CaPbSe2 (I41/amd) was studied in HSE06 with spin-orbit coupling where it matters, averaged at 300 K, where its average hole effective mass (HSE06) equals 0.22 m0.

BiGeC2NH8S4 (P21) was studied in HSE06 with spin-orbit coupling where it matters, averaged at 300 K, where its average hole effective mass (HSE06) equals 2.21 m0.

Sr4Ti5Si4O22 (C2/m) was studied in HSE06 with spin-orbit coupling where it matters, averaged at 300 K, where its average hole effective mass (HSE06) equals 6.36 m0.

InS (indium monosulfide) (C2/m) was studied in HSE06 with spin-orbit coupling where it matters, averaged at 300 K, over all directions, where its average hole effective mass (HSE06) equals 0.50 m0.

Within HSE06 with spin-orbit coupling where it matters, averaged at 300 K, over all directions, WMoSe4 (P-6m2) (carriers: holes) is found to have an average hole effective mass (HSE06) of 0.76 m0.

Within HSE06 with spin-orbit coupling where it matters, averaged at 300 K, over all directions, CdGe₂I₆ (R3̄) (carriers: holes) is found to have an average hole effective mass (HSE06) of 1.70 m0.

Within HSE06 with spin-orbit coupling where it matters, averaged at 300 K, over all directions, LiMg₂Sc₂AsS₄ (C2/m) (carriers: holes) is found to have an average hole effective mass (HSE06) of 0.45 m0.

Within HSE06 with spin-orbit coupling where it matters, averaged at 300 K, over all directions, NaSH (P4/nmm) is found to have an average hole effective mass (HSE06) of 1.56 m0.

CdGaAsS (Pmm2) (carriers: holes) was studied in HSE06 with spin-orbit coupling where it matters, averaged at 300 K, over all directions, where its average hole effective mass (HSE06) equals 0.27 m0.

KTlF₂ (P4/nmm) was studied in HSE06 with spin-orbit coupling where it matters, averaged at 300 K, over all directions, where its average hole effective mass (HSE06) equals 0.74 m0.

Si4BC4P (R3m) was studied in HSE06 with spin-orbit coupling where it matters, averaged at 300 K, over all directions, where its average hole effective mass (HSE06) equals 0.70 m0.

Within HSE06 with spin-orbit coupling where it matters, averaged at 300 K, over all directions, TlScSe₂ (R3̄m) is found to have an average hole effective mass (HSE06) of 0.24 m0.